We ran r2SCAN+rVV10 on Gd(OH)S·H2O (Cm) and found that its magnetization M is 0.00 μB per atom.

When CN3Sb (R-3c) is calculated with r2SCAN, the magnetization M is 0.00 μB per atom.